We ran r2SCAN on ScGaAl2O6 (P-3m1) (+1.5% uniaxial strain along [0001]) and found that its energy relative to the unstrained cell is 1.839 meV/atom and its uniaxial stress, positive in tension is 4.341 GPa. When A-Gd2O3 (biaxially strained by +1% in the (10-10) plane) is calculated with rigid-ion Morse (force field), the energy relative to the unstrained cell is -0.429 meV/atom and the mean in-plane stress, positive in tension is -0.396 GPa. When Ga4In3P3Sb4 (R3m, No. 160) (+2.25% axial strain along [0001] at fixed cross-section) is calculated with PET-MAD-S 1.6 (machine-learned potential), the energy relative to the unstrained cell is 4.691 meV/atom and the uniaxial stress, positive in tension is 2.394 GPa. When Mo2N (I41/amd) (+1.6% uniaxial strain along [110]) is calculated with MACE-MPA-0 (machine-learned potential), the energy relative to the unstrained cell is 2.105 meV/atom and the uniaxial stress, positive in tension is 3.433 GPa. When Nb5Se4 (I4/m) (+3% biaxial strain in the (110) plane) is calculated with MACE-MPA-0 (machine-learned potential), the energy relative to the unstrained cell is 19.50 meV/atom and the mean in-plane stress, positive in tension is 5.286 GPa. We ran PBEsol on PdLa4O7 (C2/m, No. 12) (-0.5% strain applied along the [001] axis) and found that its energy relative to the unstrained cell is 0.158 meV/atom and its uniaxial stress, positive in tension is -0.603 GPa. We ran PET-OMat-S (machine-learned potential) on CaIn2 (P63/mmc) (+4.5% biaxial strain in the (11-20) plane) and found that its energy relative to the unstrained cell is 21.54 meV/atom and its mean in-plane stress, positive in tension is 2.552 GPa. We ran r2SCAN on CoTa2 (I4/mcm, No. 140) (biaxially strained by +2% in the (110) plane) and found that its energy relative to the unstrained cell is 10.86 meV/atom and its mean in-plane stress, positive in tension is 5.301 GPa.